Q: What does r2SCAN+rVV10 give for Ge5Te6 (space group #166) (-1% equibiaxial strain in (0001))?
A: The electronic DOS in a window of about ±0.4 eV centered on the Fermi energy is 0.441 states/eV per atom, the strain energy E_s is 1.219 meV per atom and the average in-plane stress (tensile positive) is -0.849 GPa.